DFT results

r²SCAN+rVV10 predicts that Y4TeS2 in R-3m, rhombohedral has an average net Bader charge per Y atom of 1.28 e, an average net Bader charge per Te atom of -1.42 e and an average net Bader charge per S atom of -1.84 e.
DFT (r2SCAN) gives AlRhTi in P-62m, hexagonal an average net Bader charge per Ti atom of 1.38 e, an average net Bader charge per Rh atom of -2.81 e and an average net Bader charge per Al atom of 1.43 e.
DFT (r2SCAN) gives LuFe2B2 in I4/mmm an average net Bader charge per Lu atom of 1.67 e, an average net Bader charge per Fe atom of 0.10 e and an average net Bader charge per B atom of -0.94 e.
r²SCAN+rVV10 predicts that SnMgCs2S4 in I-4, tetragonal has an average net Bader charge per Cs atom of 0.81 e, an average net Bader charge per Mg atom of 1.67 e, an average net Bader charge per Sn atom of 1.59 e and an average net Bader charge per S atom of -1.22 e.
r²SCAN+rVV10 gives Pb4Cs3Cl12 in Im-3, cubic an average net Bader charge per Cs atom of 0.89 e, an average net Bader charge per Pb atom of 1.38 e and an average net Bader charge per Cl atom of -0.68 e.
DFT (r2SCAN) predicts that Sc4Rh3Al16 in P4/mmm has an average net Bader charge per Sc atom of 1.39 e, an average net Bader charge per Rh atom of -4.26 e and an average net Bader charge per Al atom of 0.45 e.
DFT (r2SCAN) gives Cu6TlS4 in I4/mmm, tetragonal an average net Bader charge per Tl atom of 0.65 e, an average net Bader charge per Cu atom of 0.51 e and an average net Bader charge per S atom of -0.92 e.
r²SCAN+rVV10 gives ScGdCs2Se4 in P-3m1, trigonal an average net Bader charge per Cs atom of 0.76 e, an average net Bader charge per Gd atom of 1.85 e, an average net Bader charge per Sc atom of 1.84 e and an average net Bader charge per Se atom of -1.31 e.
r²SCAN+rVV10 predicts that In2HgNa2Cl6 in C2/m, monoclinic has an average net Bader charge per Na atom of 0.89 e, an average net Bader charge per Hg atom of 0.03 e, an average net Bader charge per In atom of 1.18 e and an average net Bader charge per Cl atom of -0.69 e.
r²SCAN+rVV10 gives Sn2CdF6 in P-1, triclinic an average net Bader charge per Cd atom of 1.55 e, an average net Bader charge per Sn atom of 1.57 e and an average net Bader charge per F atom of -0.78 e.
DFT (r2SCAN) gives Ca2MgIn2 in P4/mbm an average net Bader charge per Ca atom of 1.34 e, an average net Bader charge per Mg atom of 1.05 e and an average net Bader charge per In atom of -1.86 e.
DFT (r2SCAN) predicts that Pt5Ni5La2 in Pmmm, orthorhombic has an average net Bader charge per La atom of 1.68 e, an average net Bader charge per Ni atom of 0.05 e and an average net Bader charge per Pt atom of -0.72 e.
DFT (r2SCAN) gives PtIrSc2 in Fm-3m, cubic an average net Bader charge per Sc atom of 1.66 e, an average net Bader charge per Ir atom of -1.72 e and an average net Bader charge per Pt atom of -1.60 e.
r²SCAN+U+rVV10 predicts that NiCs2Cl6 in Fm-3m, cubic has an average net Bader charge per Cs atom of 0.87 e, an average net Bader charge per Ni atom of 1.14 e and an average net Bader charge per Cl atom of -0.48 e.
r²SCAN+U predicts that CrP3O9 in Cc has an average net Bader charge per Cr atom of 2.05 e, an average net Bader charge per P atom of 3.91 e and an average net Bader charge per O atom of -1.53 e.
DFT (r2SCAN) gives Zn4Zr5Mg in P4/mmm, tetragonal an average net Bader charge per Zr atom of 0.72 e and an average net Bader charge per Zn atom of -1.16 e.
DFT (r2SCAN) gives CuPt15Fe4 in P4/mmm, tetragonal an average net Bader charge per Fe atom of 1.05 e, an average net Bader charge per Pt atom of -0.31 e and an average net Bader charge per Cu atom of 0.48 e.
r²SCAN+rVV10 gives CH3NH3AsO2·H2O in P21, monoclinic an average net Bader charge per C atom of 0.26 e, an average net Bader charge per H atom of 0.37 e, an average net Bader charge per As atom of 1.75 e, an average net Bader charge per O atom of -1.27 e and an average net Bader charge per N atom of -1.20 e.
DFT (r2SCAN) predicts that TiCu4Zn in Pmmm has an average net Bader charge per Ti atom of 1.17 e, an average net Bader charge per Cu atom of -0.34 e and an average net Bader charge per Zn atom of 0.19 e.
DFT (r2SCAN) gives Ca8PdN4 in F-43m an average net Bader charge per Ca atom of 1.35 e, an average net Bader charge per Pd atom of -1.75 e and an average net Bader charge per N atom of -2.07 e.
DFT (r2SCAN) gives Cd2UO5 in C2/c an average net Bader charge per Cd atom of 1.36 e, an average net Bader charge per U atom of 2.99 e and an average net Bader charge per O atom of -1.14 e.
DFT (r2SCAN) predicts that Y4CSe3 in Cmmm, orthorhombic has an average net Bader charge per Y atom of 1.76 e, an average net Bader charge per C atom of -2.43 e and an average net Bader charge per Se atom of -1.53 e.
r²SCAN+rVV10 predicts that UCsPo2 in P63/mmc, hexagonal has an average net Bader charge per Cs atom of 0.74 e, an average net Bader charge per U atom of 1.64 e and an average net Bader charge per Po atom of -1.19 e.
DFT (r2SCAN) gives Gd2SrO4 in Fd-3m, cubic an average net Bader charge per Sr atom of 1.60 e, an average net Bader charge per Gd atom of 2.10 e and an average net Bader charge per O atom of -1.45 e.